Simulation summary

Q: What does HSE06 hybrid DFT give for tetragonal CNTiW (I4_1md, no. 109)?
A: The ΔE_f is -0.68 eV atom⁻¹.

Task: estimate the r2SCAN meta-GGA result for cubic AgAlLaSr (F-43m, no. 216).
Answer: ΔE_f -0.25 eV atom⁻¹